DFT results

Within RPBE at r²SCAN's lattice, the complex formed by boron at the magnesium position and fluorine at the oxygen position in rock-salt magnesium oxide (charge +1, Cs symmetry, local vibrational mode: the 2nd highest of 3) (remark: its lab check passed, but had no case like this) is found to have a harmonic frequency of 734 cm^-1.

Within r2SCAN meta-GGA, monoclinic (P21/c) Hf0.5Zr0.5O2 with La on 3.12% of the cation sites and Ta on 3.12% of the cation sites (stress-free, one quasi-random Hf15Zr15LaTaO64 cell) (remark: not checked against measurements) is found to have a smallest pseudocubic lattice constant of 5.150 Å, a middle pseudocubic lattice parameter of 5.217 Å and a longest pseudocubic lattice constant of 5.321 Å.

polar Pca2₁ HfO2 containing Ba on 3.12% of cation sites together with compensating O-site vacancies on 1.56% of O sites (stress-free, one quasi-random Hf31BaO63 cell) was studied in r2SCAN meta-GGA (remark: not checked against measurements), where its calculated bandgap (counting any defect levels) equals 4.52 eV.

An O atom (bonded to 2 Ti at 1.85 to 2.08 Å and 1 Hf at 2.06 Å; 2.4 Å from the defect's centre; 1.5 Å outside the electrode's outer plane) at interstitial F (2.5 Å into the amorphous HfO2 from the electrode's outer plane) in a stack of TiN(001)/a-HfO2/TiN(001) stack with 5.2 extra O atoms per nm² was studied in LAK ΔSCF on r²SCAN geometries (remark: atoms' shifts narrowly missed their lab check; one small model of the interface; the stack has a lower, rebuilt form; includes a wider rearrangement of the stack; atoms move off their sites), where its ΔE_B(O 1s) relative to the same atom in the defect-free system equals -0.81 eV.

Within r2SCAN meta-GGA, a freestanding (11-20) thin film (t = 1.22 nm) of hexagonal ruthenium (space group P63/mmc) (9 atomic layers) (remark: not checked against measurements; magnetic here, unlike the bulk, perhaps spuriously) is found to have an E − E_bulk per atom at 0 K of 0.494 eV/atom and an effective surface energy γ_eff at 0 K (excess energy per nominal area) of 3.56 J/m^2.

Within scalar-relativistic MP2, an isolated pair of neutral Kr and Zr atoms (lowest electronic state found, head-on collision, by centre-of-mass energy) (remark: not checked against measurements) is found to have a minimum interatomic separation R_min in a collision at 1000 eV of 0.634 Å and a minimum interatomic separation R_min in a collision at 3000 eV of 0.4546 Å.

Within optB86b-vdW on r²SCAN geometries, titanium vacancy diffusion in hexagonal titanium (space group P63/mmc) (self-diffusion) is found to have an E_a for diffusion, equilibrium c_v of 2.73 eV.

Within transition-state theory on rev-vdW-DF2//r²SCAN+rVV10, MoO2Cl2 adsorbed on a full inhibitor layer of (dimethylamino)trimethylsilane (bound by SiMe3(NMe2) + H* → SiC3H9* + C2H7N; 3.0 per nm²), less one molecule per cell, on hydroxylated monoclinic ZrO2(-111) facet bearing 4.5 bridging OH groups per square nanometer (1.33 nm² cell, gas at 10 Pa) (remark: not checked against measurements; with estimated vibrations) is found to have a log10 of the fractional coverage of physisorbed or chemisorbed intact molecules in equilibrium with the gas at 400 °C, not counting reactions of -2.5.

Within CCSD(T)//ωB97X-D3(BJ), the gas-phase dissociative electron attachment e⁻ + SiFCl2I → SiFClI + Cl⁻ (remark: not checked against measurements) is found to have a 0 K thermochemical limit for the reaction of 1.15 eV.

gaseous In(OH) (name: hydroxoindium) was studied in ωB97M-V//ωB97X-D3(BJ), where its E(cation//cation) − E(cation//neutral) equals -0.06 eV.

Within binary-encounter-Bethe (BEB) theory on Hartree-Fock orbitals with an ωB97M-V threshold, gaseous B(SH) (name: (sulfanyl)boron) (remark: not checked against measurements) is found to have an electron-impact ionization rate constant (Maxwellian EEDF, T_e = 2 eV) of 2.8e-16 m³/s, an electron-impact ionization rate constant (Maxwellian EEDF, T_e = 3 eV) of 2e-15 m³/s, an electron-impact ionization rate constant (Maxwellian EEDF, T_e = 5 eV) of 1.1e-14 m³/s and an electron-impact ionization rate constant (Maxwellian EEDF, T_e = 10 eV) of 5e-14 m³/s.

Within DD-PBE0 on HSE06 geometries, the complex formed by a lattice vacancy and hydrogen in an interstitial position in cubic carbon (space group Fd-3m) (charge -1, spin 1, about C3v symmetry, nucleus: C with 4 C at 1.54 to 1.55 Å, 2.44 Å from the atom with the most spin, mean of 6 alike) is found to have an isotropic ¹³C hyperfine coupling constant of 14.1 MHz, a ¹³C anisotropic hyperfine parameter b (A∥ = a + 2b) of 2.00 MHz and an integrated spin magnetization in the atom's Voronoi volume of 0.030 electrons.

Within r²SCAN+rVV10+SOC, Ga-site Te in free-standing GaTe single layer (remark: such values missed their lab check) is found to have a (1-/2-) CTL above the VBM of 2.18 eV, a (1-/2-) CTL below the CBM of -0.46 eV and a vacuum-aligned ε(-1/-2) of -3.23 eV.

A freestanding (111) thin film (t = 0.75 nm) of cubic Mo3Al (space group Pm-3n) (11 atomic layers, both faces Al-terminated, 300 K, current along [10-1]) was studied in r2SCAN meta-GGA (remark: not checked against measurements; very sensitive to the Fermi level), where its ballistic electrical conductance per unit width with a rigid -0.2 eV shift of the Fermi level equals 2.63 G₀/nm, its ballistic electrical conductance per unit width with a rigid -0.1 eV shift of the Fermi level equals 2.35 G₀/nm, its ballistic electrical conductance per unit width with a rigid +0.1 eV shift of the Fermi level equals 3.04 G₀/nm and its ballistic electrical conductance per unit width with a rigid +0.2 eV shift of the Fermi level equals 2.70 G₀/nm.

the splitting of surface-bound H2O into adsorbed OH and one hydrogen adatom on the silicon-terminated (112) face of tetragonal MoSi2 precovered with 14.5 oxygen atoms per square nanometer (1.24 nm² cell) was studied in harmonic transition-state theory on r²SCAN+rVV10//rev-vdW-DF2 (remark: the same calculation in rev-vdW-DF2 missed its lab check on clean surfaces' barriers; the surface itself rearranges; the layer has a lower arrangement that the search missed; the barrier may be too high, as the path starts above the reactants' lowest state; the layer rearranges into a higher form than its reference, and a lower one may exist; may include a further rebuilding of the surface), where its log10 of the forward rate constant in s⁻¹ at 200 °C equals -0.2, its log10 of the forward rate constant in s⁻¹ at 300 °C equals 2.2 and its log10 of the forward rate constant in s⁻¹ at 400 °C equals 3.9.

Within r²SCAN+rVV10, polar Pca2₁ HfO2 containing Ba on 3.12% of cation sites together with compensating O-site vacancies on 1.56% of O sites ((001) film at -2% biaxial strain, one quasi-random Hf31BaO63 cell) (remark: not checked against measurements) is found to have an a lattice parameter of 5.148 Å, a b-axis length of 4.919 Å and a c lattice parameter of 5.138 Å.

Within ωB97X-D3(BJ), the gas-phase ligand exchange WH2Cp2 + AlCl3 → WH2CpCl + AlCpCl2 is found to have a W–C bond distance (reacting bond, first reactant) of 2.22 Å, a Mayer's bond order for the reacting tungsten-carbon bond in the first-listed reactant of 2.46, a W partial charge in the first reactant (Hirshfeld scheme) of 0.17 e, a length of the reacting Al–Cl bond in the second reactant of 2.07 Å, a Mayer bond order of the reacting Al-Cl bond in the second reactant of 1.27 and a Hirshfeld charge at the Al center of the second reactant of 0.54 e.

The band of the rock of CH3 bonded to C (mixed with the C-C stretch of CH3 bonded to C; one mode per cell) at the reacting site after the step EtSH → SEt* + H* (EtSH dissociates at a bond to H) on bare Cu(111) (0.9 nm² cell) was studied in DFT (PBEsol) (remark: not checked against measurements; the product may have lower forms), where its IR band intensity per simulation cell (electric field along the surface normal) equals 3.1 km/mol.

the Σ11 (332)[1-10] symmetric tilt grain boundary in diamond-cubic Ge was studied in DFT (PBEsol) (remark: not checked against measurements; may not be converged; may depend on the cell's size), where its work of separation into two free surfaces equals 1.89 J/m^2.

An O vacancy holding one H (charge 0; as H on metal; the missing O was bonded to 2 In and 2 Zn; nearest metals Zn at 1.9 Å, Zn at 2.1 Å, In at 2.1 Å, In at 2.3 Å and In at 3.7 Å) in amorphous phase of In-Ga-Zn-O with 5:1:6 cation stoichiometry was studied in HSE06 on r²SCAN geometries (remark: not checked against measurements; a learned potential made the glass; this form is never the stable one in HSE06), where its rms width of the whole ESR spectrum from In, Ga and H hyperfine coupling equals 239.9 mT, its rms width of the whole ESR spectrum from In, Ga and H hyperfine coupling with the dominant nucleus omitted equals 128.2 mT and its spin delocalization (participation ratio, fraction of the ~160-atom cell) equals 0.063.

Within r2SCAN meta-GGA, an In atom (bonded to 4 O; to 5 O without the defect; 1.59 Å from the defect) at an O vacancy holding one H (charge -1; as H on metal; the missing O was bonded to 1 In, 1 Ga and 2 Zn; nearest metals Zn at 1.6 Å, In at 1.6 Å, Zn at 2.1 Å, Zn at 2.4 Å and Ga at 2.9 Å) in amorphous phase of In-Ga-Zn-O with 1:1:4 cation stoichiometry (remark: not checked against measurements; a learned potential made the glass; it may ionize in a larger cell; metals trap two of the electrons, and in HSE06 such forms are almost never as stable as charge +1; without the cell's charged background, about 0.2 eV higher per unit of positive charge; with the core hole its sign may differ) is found to have an initial-state chemical shift of the In 1s binding energy from its mean in the defect-free film of 0.14 eV and an initial-state indium 1s core-electron binding energy minus that of the same atom without the defect of 0.42 eV.

Sn-substituted h-BN monolayer with an adjacent V_N, Sn on the B sublattice, free-standing was studied in r²SCAN+rVV10+SOC (remark: the conduction band edge is a weakly bound state; such values missed their lab check), where its (1+/0) CTL below the CBM equals 5.28 eV and its (0/1-) CTL below the CBM equals 1.15 eV.

Iridium at the carbon position in zinc-blende silicon carbide was studied in HSE06 hybrid DFT, where its closest iridium–silicon distance, charge state +1 equals 2.19 Å and its off-center distance of the Ir dopant, charge state +1 equals 0.00 Å.

the Σ9 (114)[1-10] symmetric tilt grain boundary in CsCl-type RhAl was studied in DFT (PBEsol) (remark: not checked against measurements), where its work of separation into two free surfaces equals 3.92 J/m^2.